Ga₂Al₃P₂As₃ (space group Imm2, No. 44) by PBEsol => unit-cell edge length a 3.951 angstrom, lattice parameter b 3.952 angstrom, c-axis length 27.91 angstrom, ρ_calc 3.865 g/cm³, mean nearest-neighbor separation 2.413 angstrom, shortest interatomic distance 2.383 angstrom